Computed values

[HSE06] BaAuO2 (barium gold oxide) in P63/mmc: computed band gap = 0.6 eV
[r2SCAN+rVV10] MoTeS in P63mc: electrons per atom (filled shells, Mo 4d) = 5.3, band centre from the valence band top (filled shells, Mo 4d) = -3.10 eV, electrons per atom (filled shells, Te 5s) = 1.8, band centre from the valence band top (filled shells, Te 5s) = -11.77 eV, electrons per atom (filled shells, Te 5p) = 4.0, band centre from the valence band top (filled shells, Te 5p) = -3.70 eV